DFT results

At the r²SCAN on r²SCAN+rVV10 geometries level, a surface W atom (bonded to 10 W, and to O of the adsorbate; 0.1 Å above the adsorbate-free surface's top heavy atom) beside intact adsorbed BuOH on pristine W(110) (coverage 0.88 × 10¹⁴ cm⁻²) shows a Bader charge of W (ground state) of 0.23 e and a Bader charge of W (with the core hole, counting its charge) of -0.34 e.